When HBr adsorption complex on hydroxylated m-HfO2(-111) (2.3 terminal OH/nm², 2.3 bridging OH/nm², 2.3 H2O/nm²) (adsorbed as the whole molecule, 0.76 per square nanometre) is calculated with r2SCAN+rVV10 (remark: at best metastable, as a reacted form is lower in r2SCAN+rVV10), the shortest bond length between an Br atom of the adsorbate and an Hf atom of the surface is 3.10 Å and the largest change in Br-H bond length on adsorption is 0.008 Å.